Simulation summary

With r2SCAN+U, we obtain for FeMg3O4 (Fmmm, orthorhombic) a distance to the convex hull of 14 meV atom⁻¹ and a volumetric mass density of 4.18 g/cm³.
With r²SCAN, we obtain for TlLiO2 (I41/amd, tetragonal) a 11 component of the elastic stiffness tensor in Voigt notation of 136 GPa, a 12 component of the elastic stiffness tensor in Voigt notation of 83.2 GPa, a 13 component of the elastic stiffness tensor in Voigt notation of 68.5 GPa, a 33 component of the elastic stiffness tensor in Voigt notation of 91.8 GPa, a 44 component of the elastic stiffness tensor in Voigt notation of 54.8 GPa and a 66 component of the elastic stiffness tensor in Voigt notation of 56.6 GPa.
With r²SCAN, we obtain for Ga2In9Sr3 (Immm, orthorhombic) a number of 4p electrons per gallium atom in filled states of 2.0 and an occupied Ga 4p band center relative to the Fermi level of -3.11 eV.
With r²SCAN, we obtain for Au6Ag5Sb (Immm, orthorhombic) an Ag–Au nearest-neighbor distance of 2.85 angstrom and an Au–Sb nearest-neighbor distance of 2.97 angstrom.
Calculations on SrZrO3 (R-3c) with r2SCAN shifted to the HSE06 gap yield a direct absorption onset at α = 1 μm⁻¹ of 5.52 eV, a calculated absorption onset energy minus bandgap of 0.27 eV, a direct absorption onset at α = 10 μm⁻¹ of 5.82 eV, a linear absorption coefficient (direct transitions, 589 nm) of 0.00 per μm and an ideal solar cell efficiency η (thickness L = 0.5 μm, direct absorption) of 0.0 %.
With r²SCAN, we obtain for Ga2RhV (Fm-3m, cubic) a L* value of 72, a CIE a* of -5, a colour coordinate b* of 1 and a CIE 1976 a,b chroma of 5.
With r²SCAN, we obtain for In3Rh2RuMg3 (P-62m, hexagonal) an average Mg Bader charge of 1.57 e, an average Ru Bader charge of -1.20 e, an average Rh Bader charge of -1.67 e and an average In Bader charge of -0.06 e.
With r2SCAN+rVV10, we obtain for GaScTe3 (Pnma, orthorhombic) a calculated direct gap Eg,dir with spin-orbit coupling included of 0.66 eV.
Calculations on IrNi2 (Cm, monoclinic) with r²SCAN yield an absolute local spin moment on Ir including SOC of 0.56 μB and a total spin moment M_spin with spin–orbit coupling (SOC) of 2.16 μB per formula unit.
With r2SCAN+rVV10, we obtain for TiNaCsTe3 (C2/c, monoclinic) an average Cs Bader charge of 0.79 e, an average Na Bader charge of 0.84 e, an average Ti Bader charge of 1.54 e and an average Te Bader charge of -1.05 e.
With r2SCAN+U, we obtain for URb2BrCl6 (P1, triclinic) an onset of opposite-spin states below the top of the valence band of 0.02 eV and an onset of opposite-spin states above the bottom of the conduction band of 0.49 eV.
Calculations on SrZnSn(PO4)2 (P-1) with r²SCAN yield an atomic volume of 14.3 Å³ per atom.